formula	space group	system	functional	remark	highest zone-center phonon [cm⁻¹]
InLi₃O₂	R3̄m	-	SevenNet-0 (machine-learned potential)	doubtful: it relaxed to a cell whose proportions differ from the given one's by over 8%; without LO-TO splitting	671
ordered PbSe₀.₅Te₀.₅	R3̄m	at 2 GPa	PET-MAD-S 1.6 (machine-learned potential)	without LO-TO splitting	127